Calculated properties

* hydrogen interstitial near the heterointerface of an amorphous HfO2 film on amorphous Al2O3, site in a-Al2O3 at 1.9 Å from interface no. 2, bound to 1 O in the +1 state and to 2 Hf in the -1 state: TASK (remark: one site in one model; a metastable level in HSE06; the H stays a proton, with its electrons on the stack's own atoms; the same calculation in HSE06 missed its lab check) defect level (+1/0) above EV of a-HfO2 3.95 eV
* hydrogen interstitial near the heterointerface of an amorphous HfO2 film on amorphous SiO2, site in a-SiO2 at 2.3 Å from interface no. 2, bound to 1 O in the +1 state and to 1 Si in the -1 state: TASK (remark: one site in one model; a metastable level in HSE06; includes a wider rearrangement of the stack; the H stays a proton, with its electrons on the stack's own atoms; its depth differs with its charge; the same calculation in HSE06 missed its lab check) defect level (+1/0) above EV of a-HfO2 4.93 eV